First-principles data

compound & symmetry & theory & shortest interatomic distance d_min [Å] \\
\hline
monoclinic GaAlS3 & No. 12 & PBEsol & 2.234 \\
GeSiO4 & P21 & PBE & 1.615 \\
monoclinic Mn2V2O7 (manganese pyrovanadate) & No. 12 & LDA & 1.723 \\
monoclinic Hf3Zr2N5 & No. 12 & PBE & 2.243 \\